lone silver adatom on suspended monolayer 1H-MoS2 with one Mo and three of its coordinating S atoms missing, cut from the upper surface, at the top of the penetration barrier by r2SCAN+rVV10 -> Δz from the sheet mid-plane (positive upward) -1.19 Å, QTAIM charge of Ag 0.25 e, Hirshfeld magnetic moment of Ag 0.07 Bohr magnetons, M_tot 1 Bohr magnetons, closest Ag–S distance 2.42 Å, closest Ag–Mo distance 2.77 Å
one Ni atom on free-standing monolayer 1H-MoS2 with one S vacancy in the upper face, at 4% biaxial tension, at the transition state for passing through by r2SCAN+rVV10 -> Δz from the sheet mid-plane (positive upward) -0.09 Å, QTAIM charge of Ni 0.19 e, Hirshfeld magnetic moment of Ni 0.16 Bohr magnetons, M_tot 2 Bohr magnetons, closest Ni–S distance 2.22 Å, closest Ni–Mo distance 2.30 Å
single Ti atom on free-standing monolayer 1H-WSe2 with one Se of the top layer substituted by O, adatom site after deposition from below by r2SCAN+rVV10 (remark: this method missed its lab check) -> Δz from the sheet mid-plane (positive upward) -3.28 Å
single Mn atom on bicrystalline freestanding monolayer h-BN, 21.8° tilt boundary, 5-7 ring structure with N-N bonds, at the global energy minimum by r2SCAN+rVV10 -> Δz from the sheet mid-plane (positive upward) -1.85 Å, QTAIM charge of Mn 1.23 e, Hirshfeld magnetic moment of Mn 4.57 Bohr magnetons, M_tot 5 Bohr magnetons, closest Mn–N distance 1.89 Å
Y/1T-SnS2 monolayer with one upper-face S monovacancy (one Y atom, no substrate), at the global energy minimum by r2SCAN+rVV10 -> Δz from the sheet mid-plane (positive upward) 0.27 Å, QTAIM charge of Y 1.97 e, Hirshfeld magnetic moment of Y 0.03 Bohr magnetons, M_tot 1 Bohr magnetons, closest Y–S distance 2.67 Å, closest Y–Sn distance 3.33 Å
single W atom on suspended single-layer 1H-MoS2 with one V_S in the top face, adatom site after deposition from below by r2SCAN+rVV10 (remark: this method missed its lab check) -> Δz from the sheet mid-plane (positive upward) -1.54 Å
single Cu atom on free-standing monolayer 1H-TaS2 with one S of the top layer substituted by O, adsorbed from above by rev-vdW-DF2 (remark: the same calculation in r2SCAN+rVV10 missed its lab check) -> Δz from the sheet mid-plane (positive upward) 2.58 Å
one Ti atom on free-standing monolayer 1T-PtS2 with one S vacancy in the upper face, where it lands from below by r2SCAN+rVV10 (remark: this method missed its lab check) -> Δz from the sheet mid-plane (positive upward) -2.18 Å
one Ca atom on free-standing monolayer 1H-MoS2 with a vacancy of one Mo and three of its S neighbours (cut from the upper face), where it lands from below by r2SCAN+rVV10 (remark: this method missed its lab check) -> Δz from the sheet mid-plane (positive upward) -2.46 Å
isolated Ir atom on defective free-standing ML GaSe (one V_Se, upper face), at the top of the penetration barrier by r2SCAN+rVV10 -> Δz from the sheet mid-plane (positive upward) -3.66 Å, QTAIM charge of Ir 0.09 e, closest Ir–Se distance 2.43 Å, deformation energy, E_def, of the 2D sheet 0.90 eV
Mg/1T-ZrS2 monolayer with one upper-face S monovacancy (one Mg atom, no substrate), at the top of the penetration barrier by r2SCAN+rVV10 -> Δz from the sheet mid-plane (positive upward) 1.15 Å, QTAIM charge of Mg 1.49 e, closest Mg–S distance 2.46 Å, closest Mg–Zr distance 2.93 Å, deformation energy, E_def, of the 2D sheet 2.36 eV
lone W adatom on a suspended h-BN sheet, one layer thick, with one SW defect, at the top of the penetration barrier by r2SCAN+rVV10 (remark: the atom heals the defect) -> Δz from the sheet mid-plane (positive upward) 1.58 Å, QTAIM charge of W 0.44 e, Hirshfeld magnetic moment of W 1.68 Bohr magnetons, M_tot 2 Bohr magnetons, closest W–B distance 2.14 Å, closest W–N distance 2.25 Å
one Ir atom on suspended single-layer 1H-WS2 with a pair of neighbouring V_S in the upper face, at the top of the penetration barrier by r2SCAN+rVV10 (remark: the highest hop lies on one face, not in the crossing) -> Δz from the sheet mid-plane (positive upward) -3.18 Å, QTAIM charge of Ir 0.13 e, Hirshfeld magnetic moment of Ir 0.67 Bohr magnetons, M_tot 1 Bohr magnetons, closest Ir–S distance 2.25 Å, deformation energy, E_def, of the 2D sheet 0.15 eV
single Ir atom on suspended single-layer 1H-MoS2 with one V_S in the top face, adatom site after deposition from below by r2SCAN+rVV10 (remark: this method missed its lab check) -> Δz from the sheet mid-plane (positive upward) -2.64 Å
lone indium adatom on suspended monolayer 1H-WSe2 with one W and three of its coordinating Se atoms missing, cut from the upper surface, at the top of the penetration barrier by r2SCAN+rVV10 -> Δz from the sheet mid-plane (positive upward) 1.54 Å, QTAIM charge of In 0.53 e, Hirshfeld magnetic moment of In 0.34 Bohr magnetons, M_tot 1 Bohr magnetons, closest In–Se distance 2.79 Å, closest In–W distance 2.87 Å
single Cd atom on suspended single-layer 1H-TaS2 with one V_S in the top face, adsorbed from above by rev-vdW-DF2 (remark: the same calculation in r2SCAN+rVV10 missed its lab check) -> Δz from the sheet mid-plane (positive upward) 2.11 Å
Au/1T-PtSe2 monolayer with one upper-face Se monovacancy (one Au atom, no substrate), adatom site after deposition from below by r2SCAN+rVV10 (remark: this method missed its lab check) -> Δz from the sheet mid-plane (positive upward) -3.05 Å
one Ta atom on suspended single-layer 1H-MoS2 with a pair of neighbouring V_S in the upper face, adatom site after deposition from below by r2SCAN+rVV10 (remark: this method missed its lab check) -> Δz from the sheet mid-plane (positive upward) -2.20 Å
single Cu atom on bicrystalline freestanding monolayer h-BN, 21.8° tilt boundary, 5-7 ring structure with B-B bonds, at the top of the penetration barrier by r2SCAN+rVV10 -> Δz from the sheet mid-plane (positive upward) 0.05 Å, QTAIM charge of Cu 0.31 e, Hirshfeld magnetic moment of Cu 0.24 Bohr magnetons, M_tot 1 Bohr magnetons, closest Cu–N distance 1.79 Å, closest Cu–B distance 1.90 Å
lone Zn adatom on a suspended h-BN sheet, one layer thick, with one SW defect, adatom site after deposition from below by r2SCAN+rVV10 (remark: this method missed its lab check; the atom heals the defect) -> Δz from the sheet mid-plane (positive upward) -0.64 Å
one Au atom on free-standing monolayer h-BN with a Stone-Wales defect, where it lands from below by r2SCAN+rVV10 (remark: this method missed its lab check; the atom heals the defect) -> Δz from the sheet mid-plane (positive upward) -2.35 Å
one Sb atom on suspended single-layer 1H-MoS2 with a pair of neighbouring V_S in the upper face, at the top of the penetration barrier by r2SCAN+rVV10 -> Δz from the sheet mid-plane (positive upward) -1.58 Å, QTAIM charge of Sb 0.72 e, Hirshfeld magnetic moment of Sb 0.17 Bohr magnetons, M_tot 1 Bohr magnetons, closest Sb–S distance 2.39 Å, closest Sb–Mo distance 2.62 Å
one Cr atom on free-standing monolayer 1H-MoS2 with O in place of one S of the upper face, where it lands from below by r2SCAN+rVV10 (remark: this method missed its lab check) -> Δz from the sheet mid-plane (positive upward) -3.10 Å
isolated Li atom on defective free-standing ML GaSe (one V_Se, upper face), adsorbed from above by r2SCAN+rVV10 (remark: this method missed its lab check) -> Δz from the sheet mid-plane (positive upward) 3.51 Å